Simulation summary

[r²SCAN] HfAu3Al (space group Pm-3m): mean Bader charge on hafnium atoms = 1.88 e, mean Bader charge on gold atoms = -1.22 e, mean Bader charge on aluminum atoms = 1.79 e
[r2SCAN+rVV10] SnS (space group P63mc): mean Bader charge on tin atoms = 0.97 e, mean Bader charge on sulfur atoms = -0.97 e
[r²SCAN] Sr₆Au₂S (space group Pnnm): mean Bader charge on strontium atoms = 1.08 e, mean Bader charge on gold atoms = -2.42 e, mean Bader charge on sulfur atoms = -1.67 e
[r2SCAN+rVV10] Ce₄RuAt₅ (space group C2/m): mean Bader charge on cerium atoms = 1.36 e, mean Bader charge on ruthenium atoms = -2.12 e, mean Bader charge on astatine atoms = -0.67 e
[r²SCAN] Sc₆Pb₅ (space group Ibam): mean Bader charge on scandium atoms = 1.44 e, mean Bader charge on lead atoms = -1.72 e
[r²SCAN] cubic AlAs: mean Bader charge on aluminum atoms = 2.08 e, mean Bader charge on arsenic atoms = -2.08 e
[r²SCAN] Ta₄GaC₂S (space group P6̄m2): mean Bader charge on tantalum atoms = 1.53 e, mean Bader charge on gallium atoms = -0.73 e, mean Bader charge on carbon atoms = -2.03 e, mean Bader charge on sulfur atoms = -1.32 e
[r²SCAN] NiRh₂Al₃ (space group P4/mmm): mean Bader charge on nickel atoms = -1.70 e, mean Bader charge on rhodium atoms = -2.15 e, mean Bader charge on aluminum atoms = 2.00 e
[r2SCAN+rVV10] CsCeTeSe (space group P3̄m1): mean Bader charge on cesium atoms = 0.76 e, mean Bader charge on cerium atoms = 1.77 e, mean Bader charge on tellurium atoms = -1.23 e, mean Bader charge on selenium atoms = -1.30 e
[r²SCAN] Sr₇Al₁₃ (space group P3̄m1): mean Bader charge on strontium atoms = 1.23 e, mean Bader charge on aluminum atoms = -0.66 e
[r²SCAN] Ni₆CuZn (space group P6̄m2): mean Bader charge on nickel atoms = -0.05 e, mean Bader charge on copper atoms = 0.03 e, mean Bader charge on zinc atoms = 0.30 e
[r²SCAN] La4Zn2GaAl (space group R-3m): mean Bader charge on lanthanum atoms = 1.14 e, mean Bader charge on zinc atoms = -0.90 e, mean Bader charge on gallium atoms = -1.51 e, mean Bader charge on aluminum atoms = -1.27 e
[r2SCAN+U] CsCo(SeO4)2 (space group P-1): mean Bader charge on cesium atoms = 0.92 e, mean Bader charge on cobalt atoms = 1.87 e, mean Bader charge on selenium atoms = 2.98 e, mean Bader charge on oxygen atoms = -1.10 e
[r²SCAN] YTaAl (space group P4/nmm): mean Bader charge on yttrium atoms = 1.52 e, mean Bader charge on tantalum atoms = -0.30 e, mean Bader charge on aluminum atoms = -1.23 e
[r²SCAN] PbLaO2Cl (space group P21/m): mean Bader charge on lead atoms = 1.31 e, mean Bader charge on lanthanum atoms = 2.11 e, mean Bader charge on oxygen atoms = -1.31 e, mean Bader charge on chlorine atoms = -0.81 e
[r²SCAN] Ga4Sn (space group I4/mmm): mean Bader charge on gallium atoms = -0.08 e, mean Bader charge on tin atoms = 0.32 e